SevenNet-l3i5 (machine-learned potential) run on Ba2Bi2O2Se3 (space group C2/m, No. 12) finished: bulk modulus B = 29 GPa
PBEsol run on ordered SrMg0.5Zn0.5 (space group P4/mmm, No. 123) finished: elastic constant C13 = 19.37 GPa, elastic constant C33 = 29.76 GPa, elastic constant C44 = 22.41 GPa, ν_VRH = 0.247, longitudinal wave velocity of the polycrystalline aggregate = 3.520 km s⁻¹, isotropic aggregate VS = 2.041 km s⁻¹
optB88-vdW run on ordered Ba0.5Sr0.5LuSe3 (space group Cm, No. 8) finished: hole effective mass (harmonic mean over directions) = 0.729 m_0
SevenNet-l3i5 (machine-learned potential) run on Ta2Ti3C2N3 (space group P3m1) finished: average volume per atom = 10.7 Å³ per atom
HISS run on La2AuGe (space group Amm2, No. 38) finished: lowest zone-center optical phonon frequency (negative if imaginary) = 74.45 cm⁻¹
PET-OMat-S (machine-learned potential) run on SrCaIr2Si2 (space group P4mm) finished: average volume per atom = 21.8 Å³ per atom
HSE06+D3(BJ) run on C6N4 (space group P21/c), at 1 GPa finished: average volume per atom = 14.2 Å³ per atom
HSE06 run on CdSnSTe (space group Cm, No. 8) finished: calculated E_gap = 1.66 eV
PBEsol run on Ti4NiGaC2 (space group P-6m2, No. 187) finished: ΔEf = -0.69 eV per atom
PBEsol+U run on BaMgOPo (space group P63mc) finished: hole effective mass (harmonic mean over directions) = 0.364 m_0
HSE06 run on AgAl5 (space group Pmmm, No. 47) finished: average volume per atom = 16.6 Å³ per atom
MACE-MPA-0 (machine-learned potential) run on AgSb3O6 (space group P2/m) finished: average volume per atom = 15.8 Å³ per atom